First-principles data

- surface dissociation step HCO* + * → CH* + O* on Al/Ni-terminated NiAl(110): r²SCAN+rVV10//rev-vdW-DF2 (remark: not checked against measurements) reaction energy (each species adsorbed separately) -1.12 eV
- the reaction CHC* → CH* + C* on Si-terminated tetragonal MoSi2(112): r²SCAN+rVV10//rev-vdW-DF2 (remark: not checked against measurements; the surface itself rearranges) reaction energy (each species adsorbed separately) 0.64 eV
- the reaction CH3CH2CH2C* → CH3CH2CHC* + H* on Mo(110): RPBE//rev-vdW-DF2 (remark: not checked against measurements) reaction energy (each species adsorbed separately) -0.03 eV
- SiH$_{3}$F* ⟶ SiH$_{2}$F* + H* dissociation on the mixed Ru/Si-terminated (110) facet of RuSi (CsCl type): rev-vdW-DF2 (remark: not checked against measurements) reaction energy (each species adsorbed separately) 0.03 eV